KIO in Cmcm by r²SCAN+rVV10 => calculated electronic band gap 1.72 eV
CuMn$_2$Cl$_6$ in #12 by GGA-PBE => maximum atomic magnetic moment μ$_{max}$ 4.15 μ_B, saturation magnetization 0.00 T, magnitude of the spin polarisation of the Fermi-level density of states 0.0 %, ferromagnetic stabilization energy relative to the lowest competing magnetic order -45 meV per magnetic atom
Li12O5(O2) in Cmmm by r²SCAN => net spin moment 0.00 Bohr magnetons per atom
Hf$_6$Rh$_3$Au$_4$Sn$_7$ in #146 by r²SCAN => density ρ 11.02 g/cm^3, cohesive energy 5.10 eV atom⁻¹, N(E$_F$) 0.55 per eV per atom
YRu in #221 by r²SCAN => compression modulus 119 GPa
YBe2Si2 in I4/mmm by r²SCAN => density ρ 3.67 g/cm^3, cohesive energy 4.55 eV atom⁻¹, N(E$_F$) 0.33 per eV per atom
NaBaFe$_2$O$_6$ in #166 by r²SCAN+U => volume per atom 12.3 A^3/atom
pyrite-type NiSe$_2$ by r²SCAN => calculated smallest valence-to-conduction band separation at the same k-point 0.69 eV
Cs₂PdI₃Cl in Amm2 by r²SCAN+rVV10 => ΔH$_f$ -1.26 eV atom⁻¹
Fe2VSi in Fm-3m, no spin by GGA-PBE => compression modulus 250 GPa
Cu$_2$AlBS$_4$ in #7 by r²SCAN+rVV10 => ΔH$_f$ -0.70 eV atom⁻¹
Sc3Co2Cd in P4/mmm by r²SCAN => maximum atomic magnetic moment μ$_{max}$ 1.34 μ_B, saturation magnetization 0.00 T, magnitude of the spin polarisation of the Fermi-level density of states 0.0 %, ferromagnetic stabilization energy relative to the lowest competing magnetic order -10 meV per magnetic atom